DFT results

Task: estimate the r2SCAN result for BaZnIn (space group P63/mmc).
Answer: formation enthalpy -0.4 eV atom⁻¹

Q: What does r2SCAN give for trigonal Li₅S₁₃Sc₃Zn₆ (space group P3m1)?
A: The formation enthalpy is -1.5 eV atom⁻¹.

Q: What does PBE give for cubic BiO₆Sr₂Y (space group Fm3̄m)?
A: The formation enthalpy is -2.3 eV atom⁻¹.

Q: What does r2SCAN+U give for rhombohedral CdF₆Mo (space group R3̄)?
A: The formation enthalpy is -2.6 eV atom⁻¹.